At the r²SCAN+rVV10 level, a Cl atom (bonded to Mo) of intact adsorbed MoCl5 on bare Rh(111) (coverage 1.01 per nm²) (remark: includes a rearrangement of the slab) shows a bond length Cl-Mo of 2.33 Å and a height above the adsorbate-free surface's top heavy atom of 4.5 Å.
At the r²SCAN+rVV10 level, a Cl atom (bonded to Mo, and to Si of the surface) of intact adsorbed MoO2Cl2 on clean, dimerized Si0.5Ge0.5(100) with p(2x2) dimer buckling (coverage 0.82 × 10¹⁴ cm⁻²) (remark: one random arrangement of the alloy; at best metastable, as a reacted form is lower) shows a bond length Cl-Mo of 2.56 Å, a bond length Cl-Si (to the surface) of 2.28 Å and a height above the adsorbate-free surface's top heavy atom of 1.6 Å.